First-principles data

According to HSE06, Al on Ga's site next to interstitial F in wurtzite GaN in P63mc (charge 0, spin 1/2, about Cs symmetry, nucleus: N with 4 Ga at 1.92 to 1.96 Å, 2.79 Å from the atom with the most spin, mean of 2 alike) (remark: this charge is never the stable one) has an isotropic ¹⁴N hyperfine coupling a of 2.23 MHz, an axial ¹⁴N hyperfine coupling b (A∥ = a + 2b) of 1.18 MHz, a quadrupole coupling eQVzz/h of ¹⁴N of -0.53 MHz, a field-gradient asymmetry η of 0.28, a net spin on the atom (in its Voronoi cell) of 0.017 electrons and a net s spin on the atom (in its PAW sphere) of 0.001 electrons.

At the HSE06 level, the Ge-Hf pair (GeAl–HfAl) in aluminum nitride (charge -1, spin 1/2, about Cs symmetry, nucleus: N with 3 Al at 1.88 to 1.90 Å and 1 Ge at 2.00 Å, 4.11 Å from the atom with the most spin, mean of 2 alike) shows an isotropic ¹⁴N hyperfine coupling a of 15.6 MHz, an axial ¹⁴N hyperfine coupling b (A∥ = a + 2b) of 1.43 MHz, a quadrupole coupling eQVzz/h of ¹⁴N of 1.43 MHz, a field-gradient asymmetry η of 0.17, a net spin on the atom (in its Voronoi cell) of 0.030 electrons and a net s spin on the atom (in its PAW sphere) of 0.005 electrons.

According to HSE06, the Al-F pair (AlSi–FO) in disilicon dinitride oxide in Cmc21 (charge -1, spin 1/2, about C1 symmetry, nucleus: N with 2 Si at 1.69 to 1.70 Å and 1 Al at 1.87 Å, 3.72 Å from the atom with the most spin) (remark: this charge is never the stable one) has an isotropic ¹⁴N hyperfine coupling a of 17.6 MHz, an axial ¹⁴N hyperfine coupling b (A∥ = a + 2b) of 1.51 MHz, a quadrupole coupling eQVzz/h of ¹⁴N of -1.86 MHz, a field-gradient asymmetry η of 0.47, a net spin on the atom (in its Voronoi cell) of 0.039 electrons and a net s spin on the atom (in its PAW sphere) of 0.006 electrons.

According to HSE06, the C-Mg pair (CN–MgB) in boron nitride in F-43m (charge +1, spin 1/2, about C1 symmetry, nucleus: N with 4 B at 1.55 to 1.57 Å, 2.39 Å from the atom with the most spin) (remark: probably depends on the cell's size) has an isotropic ¹⁴N hyperfine coupling a of 4.84 MHz, an axial ¹⁴N hyperfine coupling b (A∥ = a + 2b) of 3.94 MHz, a quadrupole coupling eQVzz/h of ¹⁴N of 0.49 MHz, a field-gradient asymmetry η of 0.03, a net spin on the atom (in its Voronoi cell) of 0.061 electrons and a net s spin on the atom (in its PAW sphere) of 0.003 electrons.

At the r2SCAN on HSE06 geometries level, Pd on Si's site in β-Si3N4 in P63/m (charge -3, spin 1/2, about C1 symmetry, nucleus: N with 3 Si at 1.72 to 1.77 Å, 4.73 Å from the atom with the most spin) (remark: in a test radical the isotropic part was over 25% off the all-electron value) shows an isotropic ¹⁴N hyperfine coupling a of 4.90 MHz and an axial ¹⁴N hyperfine coupling b (A∥ = a + 2b) of 0.69 MHz.